DFT results

Crystal  Symmetry  System  Method  Remark  Result
wurtzite aluminum nitride  P6₃mc, hexagonal  Ca_Al, charge 0, spin 1/2, about Cs symmetry, nucleus: Al with 4 N at 1.88 to 1.90 Å, 3.28 Å from the atom with the most spin, mean of 2 alike  PBEsol on HSE06 geometries  -  quadrupole coupling eQVzz/h of ²⁷Al 2.40 MHz; net spin on the atom (in its Voronoi cell) -0.001 electrons
alpha-alumina  -  Ga_Al-La_Al associate, charge -1, spin 1/2, about C1 symmetry, nucleus: Al with 6 O at 1.84 to 1.98 Å, 3.67 Å from the atom with the most spin  DFT-HSE06  this charge is never the stable one; the sign means little, as η is near 1  quadrupole coupling eQVzz/h of ²⁷Al -2.82 MHz; field-gradient asymmetry η 0.97